Calculated properties

platinum germanide Pt4Ge5 (Cmc2_1) / DFT-r2SCAN / mass density: 12.38 g/cm3 / decomposition energy ΔEd (compound minus competing phases): 64 meV atom⁻¹ / cohesive energy of the solid: 5.05 eV atom⁻¹ / density of states at the Fermi level: 0.26 per eV per atom
cesium cerium manganese chloride CsCeMnCl7 (P4_2/mmc) / a test of r²SCAN+U's magnetic order (no splitting calculated) (remark: not an altermagnet) / HSE06-calculated average altermagnetic (AM) splitting of opposite-spin bands: 0.000 eV
Sr(CF4)6(PF6)2 (R-3) / r²SCAN+rVV10 / lattice energy (E_latt): 152.2 kJ/mol
V2SiO4 (Fd-3m), (310)-oriented surface / DFT-r2SCAN (remark: may be polar) / E_surf: 1.9 J/m^2
lithium molybdenum oxide LiMoO2 (R-3m) / r²SCAN+U / net magnetisation per magnetic atom with non-collinear spins allowed: 0.00 μB
hafnium phosphide Hf3P4 (Pnma) / r²SCAN+rVV10 / net magnetization: 0.0 Bohr magnetons per atom
copper niobium oxide Cu3NbO4 (P1) / DFT-r2SCAN / V/N: 13 Å^3/atom
yttrium rhodium germanide Y3Rh2Ge (C2/c) / DFT-r2SCAN / V/N: 22 Å^3/atom
barium calcium yttrium sulfide BaCaY2S5 (P2_1/m) / DFT-r2SCAN / E_f: -2.4 eV atom⁻¹
GaSbS3 (Pnma) / DFT-HSE06 / theoretical Eg (direct): 2.23 eV / theoretical band gap with SOC: 2.04 eV
copper magnesium tin sulfide Cu2MgSnS4 (I-42m), light: sun, lifetime: 1, gap: HSE06, bands: semilocal / HSE06, with r²SCAN's spin-orbit correction / theoretical band-gap energy (Eg) in the PV cell: 1.49 eV [measured: band gap = 1.6 eV]
Ti7VRu16Ge8 (Fm-3m) / DFT-r2SCAN / maximum local magnetic moment: 1.03 μB / net magnetization: 0.03 T / absolute value of the spin polarization at EF: 46 %
yttrium chromium molybdenum nitride YCrMoN4 (Cm) / DFT-r2SCAN / V/N: 14 Å^3/atom
Cs2SiH6 (Fm-3m) / DFT-r2SCAN / G: 9 GPa / Young's modulus (Y): 22 GPa
gallium bismuth phosphide Ga5BiP4 (P1) / r²SCAN+rVV10 / theoretical band gap: 0.0 eV
LaNiMn2N3 (P4/nmm) / DFT-r2SCAN / E_f: -0.7 eV atom⁻¹
BaIn2Ge6As2 (P-3m1) / DFT-r2SCAN / V/N: 26 Å^3/atom
NaTh2B3N6 (P-1) / r²SCAN+rVV10 / mass density: 6.98 g/cm3 / cohesive energy of the solid: 6.58 eV atom⁻¹
Ta2ON2 (Pnma) / DFT-r2SCAN / theoretical Eg (direct): 0.68 eV
iron oxide Fe3O4 (C2/m) / r²SCAN+U / E_f: -1.6 eV atom⁻¹ [measured: Fe3O4 (magnetite, Fd-3m): formation enthalpy = -1120.9 kJ/mol, or -1.6596 eV/atom (298 K)]
Mg-Co compound Mg3Co2 (P4_132) / DFT-r2SCAN / G: 33 GPa / Young's modulus (Y): 87 GPa
Co2IrB (Cmcm) / DFT-r2SCAN / net magnetization: 0.9 Bohr magnetons per atom
Mg-Cr-Bi compound Mg2CrBi (Pmma) / r²SCAN+rVV10 / maximum local magnetic moment: 3.15 μB / net magnetization: 0.00 T / absolute value of the spin polarization at EF: 0.00 %
cesium copper aluminum telluride Cs4CuAlTe4 (I222) / a learned potential, on a structure that the potential relaxed and DFT didn't / V_MLIP (MLIP-relaxed geometry, not DFT-relaxed): 40.65 Å^3/atom / formation energy from a machine-learning potential on its own relaxed structure without DFT relaxation: -1.031 eV atom⁻¹ / MLP-predicted formation energy with respect to competing phases for a structure relaxed by the MLP only, without DFT: 10 meV atom⁻¹